r2SCAN gives the point defect Au_Zn in wurtzite ZnO (relaxed off-site Au configuration, +1 charge state) (remark: sensitive to a small gap between the defect's levels) a spring constant for stretching between gold and each of the 2 closest oxygen atoms adjacent to it or to its initial position of 13.8 eV/Å² and an Au–O stretching force constant for the 3rd to 4th nearest O among the neighbors of Au and of its initial site of 1.5 eV/Å².